DFT results

compound, symmetry, case, observed, functional, remark, specific surface energy [J/m2]
monoclinic As2 Ca1, P2_1/m, "(010) facet, film thickness 5.7 Å", -, DFT (PBEsol), -, 0.9
tetragonal Hg3 Te4 Zn1, I-42m, "(100) facet, film thickness 12.8 Å", -, SevenNet-0 (machine-learned potential), -, 0.2
rhombohedral Ba2 Ni1 P1, R3m, "(11-20) facet, film thickness 8.2 Å", -, hybrid DFT (HSE06), doubtful: it includes the strain energy of another functional's geometry, 0.4
delafossite cuprous aluminate, R-3m, "(11-20) facet, film thickness 5.7 Å", -, hybrid DFT (HSE06), -, 1.2
MgAc2O4, I4/mmm, "(100) surface, 5.9 Å film", -, HISS, doubtful: it includes the strain energy of another functional's geometry, 1.4
orthorhombic Ag1 Cu3, Imma, "(001) facet, film thickness 14.7 Å", -, mBEEF, doubtful: it includes the strain energy of another functional's geometry, 0.8
orthorhombic Hg4 Mg1 Se1 Te4, Imm2, "(100) facet, film thickness 4.6 Å", -, AM05, -, 0.2
monoclinic Ag1 Cd2 Ga1 Se4, Cm, "(010) facet, film thickness 8.4 Å", -, DFT (r2SCAN), -, 0.3
trigonal Hf2S (dihafnium sulfide), P-3m1, "(11-20) facet, film thickness 6.8 Å", -, hybrid DFT (HSE06), doubtful: it includes the strain energy of another functional's geometry, 1.9
rhombohedral Pb2O3 (lead sesquioxide), R-3, "(11-20) facet, film thickness 8.6 Å", -, DFT-LDA, doubtful: it includes the strain energy of another functional's geometry, 0.8
Cd4ZnS4Se, Imm2, "(010) surface, 6.1 Å film", -, r²SCAN+D3(BJ), -, 0.6
monoclinic In3 Mg2 Pd2, C2/m, "(100) facet, film thickness 4.6 Å", -, MS1, doubtful: it includes the strain energy of another functional's geometry, 1.0
rhombohedral La1 P2 Sc1, R-3m, "(11-20) facet, film thickness 11.9 Å", -, DFT (PBEsol), -, 1.4
hexagonal Ca2 Ir1 Mg3, P6_3/mmc, "(10-10) facet, film thickness 5.1 Å", -, r²SCAN+D3(BJ), -, 0.9
Cs2In2As2O, C2/m, "(110) surface, 12.1 Å film", -, MACE-MPA-0 (machine-learned potential), -, 0.3
rhombohedral Ba1 In1 Rh2, R-3m, "(10-10) facet, film thickness 8.0 Å", -, r²SCAN+SOC, doubtful: it includes the strain energy of another functional's geometry, 1.1
orthorhombic ZnTe (zinc telluride), Pmmn, "(010) facet, film thickness 6.6 Å", "ZnTe (F-43m): surface energy 0.56 J/m² ((110) face, fracture energy, fracture experiments)", hybrid DFT (HSE06), -, 0.2
Ca2BiAs, P4/mmm, "(110) surface, 12.5 Å film", -, DFT (r2SCAN), -, 0.5
rhombohedral Ag1 Ba1 Zn2, R-3m, "(11-20) facet, film thickness 6.7 Å", -, r²SCAN+SOC, -, 0.7
AgCu2, P-3m1, "(11-20) surface, 4.0 Å film", -, EAM (force field), -, 1.3
orthorhombic Al1 Pd2, Pnma, "(001) facet, film thickness 11.7 Å", -, DFT-LDA, doubtful: it includes the strain energy of another functional's geometry, 2.1
wolframite-type gallium tantalate, -, "(010) facet, film thickness 5.6 Å", -, SevenNet-0+D3(BJ) (machine-learned potential), "doubtful: the cells may differ in a second way, such as a distortion that only some of them made, so their differences needn't come from the stated change", 0.9
TaNbP2, Pc, "(010) surface, 9.4 Å film", -, SCAN+rVV10, doubtful: it includes the strain energy of another functional's geometry, 2.6
tetragonal Fe2 Mn1 Ni1, I4/mmm, "(100) facet, film thickness 5.2 Å", -, hybrid DFT (HSE06), doubtful: it includes the strain energy of another functional's geometry, 1.4